Calculations on CsCuHg2Se3 in Ama2, orthorhombic with r²SCAN+rVV10 (remark: the crystal is unstable) yield an energy given off on taking up O2 of 4.18 eV per molecule. Calculations on GaRbS3 in P2_1/c, monoclinic with DFT (r2SCAN) (remark: the crystal is unstable) yield an energy given off on taking up O2 of 4.57 eV per molecule. With DFT (r2SCAN), we obtain for As4K4Ra2Sn in Cc, monoclinic (species: O2, start: crystal) an energy given off on taking up O2 of 6.61 eV per molecule and a mass that the first step takes up as O2 of 6.2 %. With DFT (r2SCAN), we obtain for CdS2Zn in Pna2_1, orthorhombic an energy given off on taking up O2 of 3.80 eV per molecule and a mass that the first step takes up as O2 of 26.5 %. With r²SCAN+rVV10, we obtain for Au2HgSe2 in C2/m, monoclinic (remark: the crystal is unstable) an energy given off on taking up O2 of 2.48 eV per molecule. Calculations on K5Te3 in I4/m, tetragonal with r²SCAN+rVV10 yield an energy given off on taking up O2 of 4.23 eV per molecule and a mass that the first step takes up as O2 of 16.6 %. Calculations on CsCuTe4 in P2_12_12_1, orthorhombic with r²SCAN+rVV10 (remark: the crystal is unstable) yield an energy given off on taking up O2 of 3.71 eV per molecule. Calculations on AgInS4Zn2 in I-4, tetragonal with r²SCAN+rVV10 yield an energy given off on taking up O2 of 4.00 eV per molecule and a mass that the first step takes up as O2 of 19.9 %.